First-principles data

- 3C-SiC in F-43m, Fe on C's site, charge +3, 3 unpaired electrons, Fe relaxed off the site, like an interstitial beside a vacancy: PBEsol (remark: from a small supercell, whose images affect the defect strongly) d(Fe–C) for the 3 closest C neighboring Fe or its starting site 2.00 angstrom, longitudinal force constant between Fe and each of the 3 nearest C atoms neighboring it or its starting site 7.9 eV/Å², d(Fe–Si) for the 3 closest Si neighboring Fe or its starting site 2.22 angstrom, longitudinal force constant between Fe and each of the 3 nearest Si atoms neighboring it or its starting site 9.8 eV/Å², length of the 4th to 6th shortest Fe···Si contacts among Si atoms neighboring Fe or its site before relaxation 2.45 angstrom, longitudinal spring constant between iron and its 4th through 6th nearest silicon atoms among the neighbors of its relaxed and initial positions 4.7 eV/Å²